Within DFT (r2SCAN), the (11-20) surface of Pb3Sn2Se4Te in R3m (4.3 Å film) is found to have a surface energy γ of 0.2 J/m^2.
Within DFT (r2SCAN), SmSeO3Cl in Pnma is found to have a maximum site-projected spin moment of 4.845 μB.